Calculated properties

## diamond cubic silicon in Fd3̄m, substitutional Pt (Pt_{Si}), charge +1, spin 1/2, about C3v symmetry, nucleus: Si with 4 Si at 2.35 to 2.37 Å, 6.04 Å from the atom with the most spin, mean of 3 alike
r2SCAN on HSE06 geometries results
remark: the isotropic part lacks core polarization
isotropic ²⁹Si hyperfine coupling a: -26.7 MHz
axial ²⁹Si hyperfine coupling b (A∥ = a + 2b): -5.13 MHz